First-principles data

Task: estimate the r2SCAN result for Ca5Zn4Ge in #123 (remark: metallic, and in good metals electrons carry most of the heat).
Answer: Pugh's ductility index (B/G) 1.65, vl 4.38 km/s, shear-wave speed cs 2.54 km/s, average acoustic velocity 2.82 km/s, θ_Debye 290 K and κ_min 0.63 W m-1 K-1

Task: estimate the r2SCAN result for Ca2RuP4 in #14.
Answer: elastic shear modulus 57.3 GPa, modulus of elasticity 142 GPa, negative ratio of transverse to axial strain 0.24, density 3.75 g/cc, B 89.0 GPa and universal elastic anisotropy index 0.92

Task: estimate the r2SCAN result for LaCoNiGe2 in #119.
Answer: real part of the dielectric function at 633 nm 1.5 and ε″(633 nm) 13

Q: What does r2SCAN+rVV10 give for Rb4LiCe3Se8 in #166?
A: The V/N is 31.1 Å³ per atom.

Task: estimate the r2SCAN result for NbIrZn2 in #216.
Answer: spin-orbit-corrected cohesive energy E_coh 4.28 eV/atom

Q: What does r2SCAN+rVV10 give for C7H7N5S in #15?
A: The V/N is 10.1 Å³ per atom.

Q: What does r2SCAN give for Zr3NbSn2C2 in #156?
A: The elastic modulus c11 is 227 GPa, the elastic modulus c12 is 81.8 GPa, the elastic modulus c13 is 106 GPa, the elastic modulus c33 is 257 GPa, the elastic modulus c44 is 100 GPa and the elastic modulus c14 is -0.4 GPa.

Q: What does r2SCAN with spin–orbit coupling give for ordered TiRhSb0.5As0.5 in #6?
A: The depth of the split-off band below the valence-band maximum is 0.14 eV, the spin splitting of the valence band is 0.00 meV and the magnitude of the conduction-band spin splitting is 0.00 meV.